## SrSi₆N₈ (space group Imm2), (1 1 0) slab
G0W0@r2SCAN, with the vacuum from r2SCAN results
depth of the G0W0 conduction band minimum below the vacuum level at the most stable surface: 0.52 eV
ionisation potential of the most stable crystal face from one-shot GW: 5.76 eV

## SnCaO₃ (space group C2/m)
HSE06 results
calculated minimum direct band gap: 4.53 eV